With r2SCAN, we obtain for Si4 Ta2 Ti1 W1 (space group Pmm2) an E_f of -0.23 eV atom⁻¹.